Calculated properties

compound	space group	system	theory	remark	substitution energy [eV]
Ti3Mn8Ga	P3m1	Hf substituting for Ti (next to 12 Mn and 4 Ti), 1 in 9	MS-B86bl	doubtful: it includes the strain energy of another functional's geometry	0.20
AlGa$_3$N$_3$P	Pm, monoclinic	substitutional arsenic impurity at the nitrogen site (site 1 of 3), substituted fraction x = 1/12	PBEsol+D3	doubtful: it includes the strain energy of another functional's geometry	2.15
HfN$_6$Nb$_3$Ta$_2$	P$\bar{6}$m2, hexagonal	substitutional zirconium impurity at the tantalum site, substituted fraction x = 1/8	r2SCAN meta-GGA	-	-1.09
anti-CdI2-type dititanium monoxide	P$\bar{3}$m1, trigonal	substitutional silver impurity at the titanium site, substituted fraction x = 1/18	r2SCAN meta-GGA	-	2.74
β-NbPt$_3$	-	substitutional silver impurity at the niobium site (site 2 of 2), substituted fraction x = 1/8	r2SCAN+SOC	doubtful: it includes the strain energy of another functional's geometry	2.93
CrFeNi$_6$	P4/mmm, tetragonal	substitutional platinum impurity at the nickel site (next to 2 Cr, 2 Fe and 8 Ni), substituted fraction x = 1/24	PET-OMat-S (machine-learned potential)	-	-0.35
Ge2N2O	Cm	Sn substituting for Ge, 1 in 12	DFT-LDA	doubtful: it includes the strain energy of another functional's geometry	0.99
MgZrRh	Pnma	Cu substituting for Rh, 1 in 8	r2SCAN+rVV10	-	1.47
CaLa2Cu3	P4/mmm	Hf substituting for La, 1 in 8	r2SCAN meta-GGA	-	0.12
GeSi$_7$Sn$_8$	P$\bar{4}$, tetragonal	substitutional arsenic impurity at the tin site (site 2 of 4), substituted fraction x = 1/16	r2SCAN meta-GGA	doubtful	0.25
chalcopyrite silver indium disulfide	I$\bar{4}$2d, tetragonal	substitutional tantalum impurity at the indium site, substituted fraction x = 1/8	mBEEF	doubtful: it includes the strain energy of another functional's geometry	1.09
Ca$_2$RuZn$_3$	R$\bar{3}$m, rhombohedral	substitutional lithium impurity at the calcium site, substituted fraction x = 1/8	HSE06 hybrid DFT	-	0.01
CoO$_6$Sr$_3$Zn	R$\bar{3}$c, rhombohedral	substitutional gallium impurity at the zinc site, substituted fraction x = 1/4	DFT (PBEsol)	-	-1.67
rock-salt ScSe	Fm-3m	Bi substituting for Sc, 1 in 16	r2SCAN-L	doubtful: it includes the strain energy of another functional's geometry	5.31
iron trigallide	P4$_2$/mnm, tetragonal	substitutional indium impurity at the gallium site (3-fold site), substituted fraction x = 1/24	PET-OMat-S (machine-learned potential)	-	0.54
GaMg$_5$Sn	P4/mmm, tetragonal	substitutional indium impurity at the gallium site, substituted fraction x = 1/8	r2SCAN meta-GGA	-	0.34